Calculated properties

AlCr [Imma]
functional: PBEsol
near-Fermi-level density of states (DOS, window half-width ≈ 0.4 eV): 0.755 states/eV per atom